## Co1 K1 Ni2 O6 [C2/m]
r²SCAN+U results
volume: 13 Å³ per atom